{"compound": "GaAs0.75Sb0.25/Al0.0625Ga0.9375As0.9375Sb0.0625 on GaAs(001)", "method": "HSE06 + spin-orbit coupling", "electron barrier from the first layer into the second [eV]": -0.0166, "hole barrier from the first layer into the second [eV]": 0.301, "calculated first layer's gap [eV]": 0.941, "calculated second layer's gap [eV]": 1.23}
{"compound": "LaSr on amorphous Al2O3", "method": "r2SCAN", "remark": "a learned potential made the glass; this method failed a lab check: effective work function on HfO₂", "effective work function [eV]": 3.28}
{"compound": "cubic NaCl(110) on a hexagonal ZnO(11-20) substrate", "method": "r2SCAN+rVV10 with HSE06 band edges", "valence offset (film less substrate) [eV]": -1.69, "conduction offset (film less substrate) [eV]": 2.48}
{"compound": "cubic Pt(110) on hexagonal GaN(11-20), lattice match 2", "method": "r2SCAN+rVV10", "remark": "this method failed a lab check: work of separation", "work of separation [J/m²]": 2.62}
{"compound": "I222 Ag2BaSnSe4(010) on R-3m GeSb2Te4(0001)", "method": "r2SCAN+rVV10", "work of separation [J/m²]": 0.249, "shortest distance across [Å]": 3.44, "interface dipole [eV]": 0.189}
{"compound": "trigonal Pr2O2S(0001) on a tetragonal CuGaSe2(101) substrate", "method": "r2SCAN+rVV10 with HSE06 band edges", "remark": "4f levels left out", "valence offset (film less substrate) [eV]": -1.28, "conduction offset (film less substrate) [eV]": 1.23}
{"compound": "R-3m Sb2Te3(0001) on I-42d CuGaS2(110)", "method": "r2SCAN+rVV10", "work of separation [J/m²]": 0.281, "shortest distance across [Å]": 2.79, "interface dipole [eV]": -0.605}
{"compound": "Fm-3m TiN(100) on F-43m InSb(100)", "method": "r2SCAN+rVV10", "remark": "this method failed a lab check: work of separation", "work of separation [J/m²]": 0.732}
{"compound": "cubic KBr(100) on an orthorhombic KAs(001) substrate", "method": "r2SCAN+rVV10 with HSE06 band edges", "valence offset (film less substrate) [eV]": -4.02, "conduction offset (film less substrate) [eV]": 0.151}
{"compound": "trigonal Se(10-10) on hexagonal MoSe2(0001)", "method": "r2SCAN+rVV10", "work of separation [J/m²]": 0.264, "shortest distance across [Å]": 3.33, "interface dipole [eV]": -0.0451}
{"compound": "P63/mmc Ti2AlC(0001) on R-3c AlF3(0001)", "method": "r2SCAN+rVV10", "remark": "this method failed a lab check: work of separation", "work of separation [J/m²]": 2.32}
{"compound": "Cmce Ba2PdF6(100) on Fm-3m MgSe(100)", "method": "r2SCAN+rVV10", "work of separation [J/m²]": 1.10, "shortest distance across [Å]": 1.92, "interface dipole [eV]": -1.29}